Computed values

We ran our DFT code (PBE-D3) on the system with formula Ge(CH3)4 and found that its lattice energy is 49.0 kJ/mol and its density is 1.35 g/cm³.

We ran Quantum ESPRESSO (B86bPBE-XDM) on the system with formula SnHClBr(CH3) and found that its lattice energy is 74.9 kJ/mol and its molar volume is 80.6 cm³/mol.